InSbS4 (P2/m), at 600 K
functional: r2SCAN+rVV10
size of cubic forces relative to harmonic forces in per cent for classical thermal motion: 23
% of heat-carrying phonon scattering from 4ph processes: 9
percentage of κ_lat carried by phonon coherences: 5

zinc gallium selenide (P-42m, tetragonal), at 600 K
functional: r2SCAN
size of cubic forces relative to harmonic forces in per cent for classical thermal motion: 25
% of heat-carrying phonon scattering from 4ph processes: 16
percentage of κ_lat carried by phonon coherences: 3

Ca4Se3S (P2/c, monoclinic), at 300 K
functional: r2SCAN+rVV10
size of cubic forces relative to harmonic forces in per cent for classical thermal motion: 17
% of heat-carrying phonon scattering from 4ph processes: 7

indium aluminum fluoride (InAlF6) (R-3, rhombohedral), at 300 K
functional: r2SCAN
size of cubic forces relative to harmonic forces in per cent for classical thermal motion: 17
% of heat-carrying phonon scattering from 4ph processes: 11
percentage of κ_lat carried by phonon coherences: 5

half-Heusler ZrPdSn, at 600 K
functional: r2SCAN
size of cubic forces relative to harmonic forces in per cent for classical thermal motion: 19
% of heat-carrying phonon scattering from 4ph processes: 10
percentage of κ_lat carried by phonon coherences: 1

barium calcium selenide (BaCa3Se4) (P6_3/mmc, hexagonal), at 300 K
functional: r2SCAN+rVV10
size of cubic forces relative to harmonic forces in per cent for classical thermal motion: 18
% of heat-carrying phonon scattering from 4ph processes: 9
percentage of κ_lat carried by phonon coherences: 4

bismuth scandium iridium oxide (BiScIrO6) (P-31c, trigonal), at 300 K
functional: r2SCAN
size of cubic forces relative to harmonic forces in per cent for classical thermal motion: 16
% of heat-carrying phonon scattering from 4ph processes: 12
percentage of κ_lat carried by phonon coherences: 14

Cs2S (Pnma), at 300 K
functional: r2SCAN+rVV10
size of cubic forces relative to harmonic forces in per cent for classical thermal motion: 27
% of heat-carrying phonon scattering from 4ph processes: 18
percentage of κ_lat carried by phonon coherences: 23

ZrSnSeS3 (Pmn2_1, orthorhombic), at 300 K
functional: r2SCAN+rVV10
size of cubic forces relative to harmonic forces in per cent for classical thermal motion: 18
% of heat-carrying phonon scattering from 4ph processes: 13
percentage of κ_lat carried by phonon coherences: 7

silicon monoselenide (Cmc2_1, orthorhombic), at 600 K
functional: r2SCAN+rVV10
size of cubic forces relative to harmonic forces in per cent for classical thermal motion: 22
% of heat-carrying phonon scattering from 4ph processes: 25
percentage of κ_lat carried by phonon coherences: 2

inverse spinel copper(II) gallate (Imma, orthorhombic), at 300 K
functional: r2SCAN
size of cubic forces relative to harmonic forces in per cent for classical thermal motion: 17
% of heat-carrying phonon scattering from 4ph processes: 4
percentage of κ_lat carried by phonon coherences: 2

manganese gallium germanide (MnGaGe) (P4/nmm, tetragonal), at 300 K
functional: r2SCAN
size of cubic forces relative to harmonic forces in per cent for classical thermal motion: 21
% of heat-carrying phonon scattering from 4ph processes: 11
percentage of κ_lat carried by phonon coherences: 4